Simulation summary

crystal & space group & case & method & remark & formation energy [eV] \\
\hline
Ca₂PtGe₂ & C2/m, monoclinic & neutral missing calcium atom (V(Ca)) (11-fold site), 30-atom cell, chemical potentials of the pure elements & r2SCAN & - & 3.32 \\
TiRhAs & P31m, trigonal & neutral missing rhodium atom (V(Rh)), 27-atom cell, chemical potentials of the pure elements & vdW-DF-cx & doubtful: it includes the strain energy of another functional's geometry & 1.31 \\
Ir₃PtAl₄ & P4/mmm, tetragonal & neutral hydrogen at an interstitial site (Hᵢ), 32-atom cell, chemical potentials of the pure elements & MACE-MPA-0 (machine-learned potential) & - & 1.07 \\
YZn2Al2 & I4/mmm & neutral Ne interstitial, 25-atom cell, from the pure elements & r2SCAN & - & 4.18 \\